Calculated properties

According to PBEsol, with HSE06's band energies, zinc-blende ZnS (space group F-43m) has a momentum relaxation time of holes of 24 fs, a hole mobility from full matrix elements, along the best axis of 48 cm²/(V s), a holes' density-of-states mass on HSE06's bands of 1.47 mₑ, a weighted hole mobility, the mobility times the density-of-states mass to the power 3/2 of 85 cm²/(V s) and an acoustic phonons' share of the holes' resistance of 10 %.

According to r2SCAN, BaNi2Si (space group P63/mmc) has a phonon-limited resistivity at 300 K along the best direction of 14.16 μΩ cm, a ratio of the highest to the lowest resistivity by direction of 25.93, a phonon-limited resistivity at 77 K by Ziman's formula in r2SCAN of 3.42 μΩ cm, a rise of the phonon-limited resistivity with temperature at 300 K in r2SCAN of 0.36 % per K, a Drude lifetime of the electrons at 300 K in r2SCAN of 9.4 fs and a plasma energy in r2SCAN of 5.01 eV.

According to r2SCAN, BeB₂S₄ (space group #84) has a net moment of 0.0 μB/atom.

At the HSE06, on the structure from r²SCAN level, HT-CuCN (space group R3m) shows an electronic permittivity in HSE06 of 3.28.

According to r2SCAN, Ba2LaGaO5 (space group Ama2) has a lattice thermal conductivity in its best direction at 300 K by the Boltzmann equation in r2SCAN of 1.37 W/(m K), a free path beyond which half of the heat is carried at 300 K by the Boltzmann equation in r2SCAN of 15.7 nm, a mean lattice thermal conductivity with one isotope of each element at 300 K by the Boltzmann equation in r2SCAN of 1.32 W/(m K) and a share of the heat-carrying phonons' scattering that is by four-phonon collisions at 300 K by the Boltzmann equation in r2SCAN of 17 %.

At the phonons alone in PBEsol, at 300 K level, LaZrN₂ (space group #194) shows a mean free path of electrons at 300 K of 7.8 nm.

According to r2SCAN, Li₄Pd₃Ag (space group #187) has a net moment of 0.0 μB/atom.

According to r2SCAN, Tm2Cd6Zn (space group C2/m) has a density of 9.29 g/cm³, an energy above competing phases of 23 meV/atom and a states at Fermi level of 0.31 per eV per atom.

According to r²SCAN+U, LiNi3O4 (space group Pm-3m) has a density of 5.95 g/cm³, an energy above competing phases of 64 meV/atom and a states at Fermi level of 0.22 per eV per atom.

At the r²SCAN+D4 level, GaAlCl₄ (space group #85) shows an energy of formation of -1.5 eV/atom.

At the HSE06 level, Ni₂Cr₂S₅ (space group #12) shows a calculated band gap of 1.9 eV.

At the r²SCAN's bands fitted to HSE06's (with spin-orbit coupling) level, LiBiS₂ (space group #166) (temperature: 300, bands: hse06, carriers: holes, doping: 19) shows a band gap of the bands used, in HSE06 with spin-orbit coupling of 1.29 eV.